Computed values

When B3AlP3Sb (Cm, monoclinic) is calculated with r²SCAN (remark: without LO-TO splitting), the highest Γ-point phonon frequency is 738 1/cm.
We ran optB88-vdW on VRuAuZn (F-43m, cubic) and found that its near-Fermi-level density of states (DOS, window half-width ≈ 0.2 eV) is 1.073 states/eV per atom, its average Fermi velocity is 2.394 10⁵ m/s, its spin polarisation near the Fermi level is 37.96 % and its maximum local spin moment is 1.409 Bohr magnetons.